Tl7Sb2 (Im-3m): calculated and measured properties

Density. Calculations give 10.4 g/cm³ with r²SCAN+rVV10. Experiment gives 10.67 g/cm³ (single crystal, X-ray diffraction).

Band gap. Calculations give 0.00 eV with r²SCAN+rVV10. Measurements give 0 eV (a metal, no gap).